Simulation summary

Formula & Space group & Functional & Absorption of a small sphere in water (400 to 700 nm) [μm²/μm³] & Absorption of a small sphere in water (700 to 1350 nm) [μm²/μm³] \\
\hline
La₆CuAu₅ & Immm & r2SCAN & 31 & 7.3 \\
Y2ScCSb & P4/mmm & r2SCAN & 18 & 9.1 \\
YCoNi & P6̄m2 & r2SCAN & 12 & 3.7 \\
CaPdCuZn & R3m & r2SCAN & 31 & 7.3 \\
Y₂AlSn & Amm2 & r2SCAN & 15 & 7.7 \\
ZrNiAl₃ & P2₁/m & r2SCAN & 12 & 5.2 \\
MgSc₂Nb₃N₆ & C2/m & r2SCAN & 26 & 4.7 \\
CsCl-type LuMg & - & r2SCAN & 21 & 6.3 \\
Sc₃Pd₂Cu & P3̄m1 & r2SCAN & 30 & 6.9 \\
UCoGe & P63/mmc & r2SCAN & 12 & 3.4 \\
La2AgAu6 & P-3m1 & r2SCAN & 26 & 5.9 \\
FeNi & P-6m2 & r2SCAN & 13 & 4.1 \\